Computed values

Li2TaNbO6 (I4mm), +1.5% biaxial strain in the (001) plane, other dimensions held
functional: MS2
energy relative to the unstrained cell: 5.839 meV/atom
mean in-plane stress, positive in tension: 5.231 GPa

Ga7AlAs8 (Cm), +2% biaxial strain in the (100) plane
functional: PBE
energy relative to the unstrained cell: 8.109 meV/atom
mean in-plane stress, positive in tension: 2.603 GPa

MnFe2CoNi8 (C2/m), +2% uniaxial strain along [100]
functional: SevenNet-0 (machine-learned potential)
energy relative to the unstrained cell: 2.279 meV/atom
uniaxial stress, positive in tension: 3.299 GPa

violarite (FeNi2S4) (Fd-3m), -0.75% biaxial strain in the (111) plane
functional: CHGNet 0.3.0 (machine-learned potential)
energy relative to the unstrained cell: 0.464 meV/atom
mean in-plane stress, positive in tension: -0.738 GPa

ordered Sn₀.₂₅Ge₀.₇₅O₂ (#65), ε_[010] = -2.4%, uniaxial
functional: PET-OMat-S (machine-learned potential)
energy relative to the unstrained cell: 7.185 meV/atom
uniaxial stress, positive in tension: -9.437 GPa

ordered Al₀.₇₅In₀.₂₅P (#215), ε_[001] = +1%, uniaxial
functional: PET-OMAD-S (machine-learned potential)
energy relative to the unstrained cell: 0.483 meV/atom
uniaxial stress, positive in tension: 0.708 GPa

SnSi₅Ge₆ (#5), under biaxial strain of -1% in the (010) plane
functional: PET-MAD-S 1.6 (machine-learned potential)
energy relative to the unstrained cell: 1.593 meV/atom
mean in-plane stress, positive in tension: -1.193 GPa

ordered Mg₀.₅Zn₀.₅O (#8), ε_[100] = +1%, uniaxial
functional: rigid-ion Morse (force field)
energy relative to the unstrained cell: 0.338 meV/atom
uniaxial stress, positive in tension: 0.900 GPa

BN (P-6m2), -0.8% biaxial strain in the (0001) plane
functional: rev-vdW-DF2
energy relative to the unstrained cell: 4.064 meV/atom
mean in-plane stress, positive in tension: -9.070 GPa

ordered Nb₄NiSn₀.₅Si₀.₅ (#89), under biaxial strain of +0.75% in the (110) plane
functional: PET-MAD-S 1.6 (machine-learned potential)
energy relative to the unstrained cell: 1.585 meV/atom
mean in-plane stress, positive in tension: 1.999 GPa

CoAgAl (#156), under biaxial strain of +1.6% in the (0001) plane
functional: EAM (force field)
energy relative to the unstrained cell: 5.306 meV/atom
mean in-plane stress, positive in tension: 3.449 GPa

Ti4GeSi7 (C2), +2.4% shear strain between [001] and [010]
functional: SevenNet-0 (machine-learned potential)
energy relative to the unstrained cell: 1.144 meV/atom
shear stress: 1.049 GPa

Nb2W2As3P5 (Cm), -2% uniaxial strain along [010]
functional: PET-OMat-S (machine-learned potential)
energy relative to the unstrained cell: 3.404 meV/atom
uniaxial stress, positive in tension: -3.276 GPa

InGa₂Al₃N₆ (#156), -2.4% biaxial strain parallel to (11-20), zero out-of-plane strain
functional: PBEsol
energy relative to the unstrained cell: 19.38 meV/atom
mean in-plane stress, positive in tension: -11.49 GPa

ordered SnS₁.₇₅Se₀.₂₅ (#160), under biaxial strain of -1.6% in the (10-10) plane
functional: PET-MAD-S 1.6 (machine-learned potential)
energy relative to the unstrained cell: 3.838 meV/atom
mean in-plane stress, positive in tension: -1.632 GPa

SnMoS4 (P-6m2), +2.4% biaxial strain in the (0001) plane
functional: r2SCAN+rVV10
energy relative to the unstrained cell: 16.91 meV/atom
mean in-plane stress, positive in tension: 5.432 GPa

α-quartz silica (#154), under biaxial strain of +2% in the (0001) plane
functional: PET-OMAD-S+D3(BJ) (machine-learned potential)
energy relative to the unstrained cell: 2.457 meV/atom
mean in-plane stress, positive in tension: 1.573 GPa

Ge3Si7 (Cm), +1% biaxial strain in the (100) plane
functional: Tersoff (force field)
energy relative to the unstrained cell: 2.394 meV/atom
mean in-plane stress, positive in tension: 1.827 GPa

body-centered cubic tantalum, under biaxial strain of +1.5% in the (110) plane
functional: spline MEAM (force field)
energy relative to the unstrained cell: 8.182 meV/atom
mean in-plane stress, positive in tension: 4.597 GPa

Ni7Au (Fm-3m), +1.5% shear strain between [110] and [001]
functional: MACE-MPA-0 (machine-learned potential)
energy relative to the unstrained cell: 0.999 meV/atom
shear stress: 1.806 GPa

MgCuZn (Imma), +1.6% biaxial strain in the (001) plane
functional: PET-MAD-S 1.6 (machine-learned potential)
energy relative to the unstrained cell: 3.541 meV/atom
mean in-plane stress, positive in tension: 2.311 GPa

In3PAsSb (Imm2), -0.75% biaxial strain in the (100) plane
functional: PET-MAD-S 1.6 (machine-learned potential)
energy relative to the unstrained cell: 1.045 meV/atom
mean in-plane stress, positive in tension: -0.766 GPa

InGaAlSb3 (P3m1), +1.2% uniaxial strain along [11-20]
functional: MACE-MPA-0 (machine-learned potential)
energy relative to the unstrained cell: 0.830 meV/atom
uniaxial stress, positive in tension: 0.692 GPa

Ca₄SnPbO₈ (#10), under biaxial strain of -3% in the (100) plane
functional: PBE
energy relative to the unstrained cell: 19.47 meV/atom
mean in-plane stress, positive in tension: -7.529 GPa

ordered Ge₁.₅Si₁.₅N₄ (#174), under biaxial strain of +1% in the (0001) plane
functional: PBE
energy relative to the unstrained cell: 3.251 meV/atom
mean in-plane stress, positive in tension: 4.431 GPa

GeSi2O6 (C222), +1% uniaxial strain along [100], other dimensions held
functional: rigid-ion Morse (force field)
energy relative to the unstrained cell: 0.864 meV/atom
uniaxial stress, positive in tension: 1.853 GPa

ordered In₀.₁₂₅Ga₀.₇₅Al₀.₁₂₅N (#111), under biaxial strain of +2.4% in the (001) plane
functional: MACE-MPA-0+D3(BJ) (machine-learned potential)
energy relative to the unstrained cell: 8.463 meV/atom
mean in-plane stress, positive in tension: 4.747 GPa

ZrCoBi (F-43m), -1.5% uniaxial strain along [110]
functional: r2SCAN
energy relative to the unstrained cell: 2.312 meV/atom
uniaxial stress, positive in tension: -2.467 GPa

InCu₇O₄ (#12), under biaxial strain of -2% in the (100) plane
functional: MACE-MPA-0 (machine-learned potential)
energy relative to the unstrained cell: 1.304 meV/atom
mean in-plane stress, positive in tension: -0.626 GPa

ordered MgSn₀.₅Si₀.₅N₂ (#82), under biaxial strain of -1% in the (001) plane
functional: SevenNet-l3i5 (machine-learned potential)
energy relative to the unstrained cell: 1.289 meV/atom
mean in-plane stress, positive in tension: -1.673 GPa

ordered Sn₀.₇₅Ge₀.₂₅Te (#160), ε_[11-20] = -1.2%, uniaxial
functional: PBEsol
energy relative to the unstrained cell: 0.719 meV/atom
uniaxial stress, positive in tension: -0.612 GPa

Cs₂ZrF₄Br₂ (#123), ε_[001] = -1%, uniaxial
functional: PET-MAD-S 1.6 (machine-learned potential)
remark: doubtful: it relaxed to a cell whose proportions differ from the given one's by over 8%
energy relative to the unstrained cell: 0.181 meV/atom
uniaxial stress, positive in tension: -0.221 GPa